Simulation summary

unsupported (-111) nanosheet comprising 6 cationic layers of m-HfO2 (P21/c), bare slab, 2 Dy_Hf + 1 V_O per 44 Å² cell, Dy in the 2nd cation layer / r²SCAN+rVV10 (remark: not checked against measurements) / ECN_av(Dy): 6.95 / average Dy bond length: 2.298 Å / average net Bader charge per Dy atom: 2.12 e / d_min(Dy–Dy): 3.69 Å / min. V_O–Dy spacing: 3.44 Å / mean Δ(bond vector) far from dopants: 0.06 Å